{"formula": "hexagonal Co1 W1", "sg": "P6₃/mmc, no. 194", "xc": "HSE", "DOS near E_F (about ±0.4 eV) [states/eV per atom]": 0.560}
{"formula": "trigonal Au3 In3 Ni3 Pd1", "sg": "P3m1, no. 156", "case": "neutral Ni monovacancy (VNi) (next to 5 Au, 3 In and 3 Ni), supercell size: 30 atoms", "xc": "GGA-PBEsol", "DOS near E_F (about ±0.4 eV) [states/eV per atom]": 0.539}